* Ta3N4 in P21/m: r2SCAN meta-GGA enthalpy of formation -1.3 eV atom⁻¹
* cubic Hf$_2$MnCo in Fm$\bar{3}$m: r2SCAN meta-GGA enthalpy of formation -0.2 eV atom⁻¹
* triclinic Nb$_3$Cr$_2$In in P$\bar{1}$: r2SCAN meta-GGA enthalpy of formation 0.1 eV atom⁻¹
* monoclinic Ta(BF$_4$)F$_4$ in C2/m: r2SCAN meta-GGA enthalpy of formation -3.3 eV atom⁻¹
* monoclinic MgGeO$_3$ (magnesium metagermanate) in Cc: r2SCAN meta-GGA enthalpy of formation -2.3 eV atom⁻¹ [experiment: MgGeO3 (phase not stated): formation enthalpy = -1208.3 kJ/mol (298 K)]
* SrTiF6 in P2/c: r2SCAN meta-GGA enthalpy of formation -3.9 eV atom⁻¹
* tetragonal BaOs$_2$O$_6$ in P4/m: r2SCAN meta-GGA enthalpy of formation -1.6 eV atom⁻¹
* rhombohedral Sr$_3$YTiO$_6$ in R$\bar{3}$c: r²SCANh enthalpy of formation -3.3 eV atom⁻¹